Computed values

α-cristobalite SiO<sub>2</sub> (101) with silanol number α<sub>OH</sub> = 4.9 nm⁻² (single silanols), C atom (bonded to 2 H, O and C; one of 5 alike) of intact adsorbed Ta(OEt)5, coverage 0.61 per nm²
functional: r²SCAN on r²SCAN+rVV10 geometries
Bader charge of C (ground state): 0.48 e
Bader charge of C (with the core hole, counting its charge): -0.54 e
adsorbate's gain of Bader electrons with the core hole (which overstates the charge transfer): 0.06
range of the initial-state C 1s shifts over the like atoms (highest less lowest): 0.42 eV